First-principles data

- Mg3ZnHf4N8 in C2: r2SCAN volume per atom 13.8 A^3/atom
- In6Te2SeS12 in I4/m: PBEsol volume per atom 24.7 A^3/atom